Formula  Case  Functional  Remark  Result
AlN  Ag in an interstitial position, in the lowest form on its migration path  DFT (r2SCAN)  not checked against measurements  relaxation volume (charge +1, Fermi level at the valence band top) 17.8 Å³; relaxation volume (charge +1, Fermi level at the conduction band bottom) 24.5 Å³
sapphire (Al₂O₃)  Be in an interstitial position, in the lowest form on its migration path  DFT-PBEsol  not checked against measurements  relaxation volume (charge +2, Fermi level at the valence band top) 4.8 Å³; relaxation volume (charge +2, Fermi level at the conduction band bottom) 21.2 Å³